Simulation summary

| compound | symmetry | case | theory | result |
|---|---|---|---|---|
| Al4B3P7 | Cm | +0.5% biaxial strain in the (001) plane | PBE | E_strained − E_unstrained 0.551 meV atom⁻¹; direction-averaged in-plane stress σ_ip (positive for tension) 1.110 GPa |
| rutile tin dioxide | P4₂/mnm | -3% uniaxial strain parallel to [001] | PET-OMat-S (machine-learned potential) | E_strained − E_unstrained 10.67 meV atom⁻¹; tension-positive uniaxial stress -9.092 GPa |